DFT results

Within r2SCAN+rVV10 with HSE06 band edges, a WSi₂(101) (I4/mmm)/LiTaO₃(112̄0) (R3c) Schottky contact (remark: this method failed a lab check: a barrier's change between two metals on one substrate) is found to have an n-SBH of 0.96 eV and a p-SBH of 4.28 eV.
a Sr₀.₅Ca₀.₅Zr₀.₅Sn₀.₅O₃/KNbO₃ heterostructure, coherently strained to (001)-oriented Ba₀.₅Ca₀.₅SnO₃ was studied in a dielectric-dependent hybrid + spin-orbit coupling (remark: this method failed a lab check: barrier for electrons), where its CBO (KNbO₃ − Sr₀.₅Ca₀.₅Zr₀.₅Sn₀.₅O₃) equals -2.978 eV.
Within r2SCAN+rVV10, Fm-3m NdTe(100) on P-3m1 La2O2S(01-11) (remark: this method failed a lab check: work of separation) is found to have a work of separation of 0.55 J m-2.
Within r2SCAN+rVV10, Ge(111) (Fd3̄m) on a SiO₂(001) (I4̄2d) substrate is found to have a work of separation of 1.33 J m-2, a closest atomic contact across the interface of 1.80 Å and a potential step due to the interface dipole of -2.47 eV.
a GaAs/In₀.₁₂₅Al₀.₅₆₂₅Ga₀.₃₁₂₅As heterostructure, coherently strained to (001)-oriented GaAs was studied in HSE06 + spin-orbit coupling, where its CBO (In₀.₁₂₅Al₀.₅₆₂₅Ga₀.₃₁₂₅As − GaAs) equals 0.301 eV, its VBO (GaAs − In₀.₁₂₅Al₀.₅₆₂₅Ga₀.₃₁₂₅As) equals 0.259 eV, its calculated energy gap of GaAs equals 1.304 eV and its calculated energy gap of In₀.₁₂₅Al₀.₅₆₂₅Ga₀.₃₁₂₅As equals 1.864 eV.
P-4m2 Si3Ge(112) [diamond structure (110)] on F-43m InAs(110) was studied in r2SCAN+rVV10 with HSE06 band edges, where its VBO (Si₃Ge − InAs) equals 0.77 eV and its CBO (Si₃Ge − InAs) equals 1.31 eV.
Within r2SCAN+rVV10, TiSi(210) (Pnma) on a Nb₂C(100) (Pnma) substrate is found to have a work of separation of 3.59 J m-2, a closest atomic contact across the interface of 1.95 Å and an interfacial contact potential of 1.02 eV.
Within r2SCAN, a crystalline Ta₃WN₄ electrode on a-ZrO₂ (remark: a learned potential made the glass) is found to have a vacuum WF of the gate electrode with the dielectric removed of 4.857 eV and an unrelaxed work of adhesion of 1.395 J m-2.
Within r2SCAN+rVV10, TiSi₂(021) (Cmcm) on a NbN(101̄0) (P6̄m2) substrate is found to have a work of separation of 1.83 J m-2, a closest atomic contact across the interface of 1.76 Å and an interfacial contact potential of -0.85 eV.
ZnGa₂O₄(111) (Fd3̄m) on a CuInO₂(011̄2) (R3̄m) substrate was studied in r2SCAN+rVV10, where its work of separation equals 1.59 J m-2, its closest atomic contact across the interface equals 1.83 Å and its potential step due to the interface dipole equals -1.37 eV.
epitaxial CaF₂ on a Si(111) substrate was studied in r2SCAN+rVV10 (remark: not checked against measurements), where its out-of-plane high-frequency dielectric constant of the film equals 2.21.
Within r2SCAN+rVV10 with HSE06 band edges, a Pt(111) (Fm3̄m)/BaZnOS(010) (Cmcm) Schottky contact (remark: this method failed a lab check: a barrier's change between two metals on one substrate) is found to have an n-SBH of 1.49 eV and a p-SBH of 1.89 eV.